HSE06 predicts that a neutral Cu-on-In antisite in Pd9CuIn2 (P4/mmm) (24-atom cell, from the pure elements) (remark: doubtful: it includes the strain energy of another functional's geometry) has a defect formation enthalpy ΔH_f of 2.02 eV.